Calculated properties

Crystal & Symmetry & Functional & Theoretical E$_{gap}$ [eV] \\
\hline
silver copper fluoride (Ag$_{5}$CuF$_{8}$) & I$\bar{4}$ & r²SCAN+U & 0.43 \\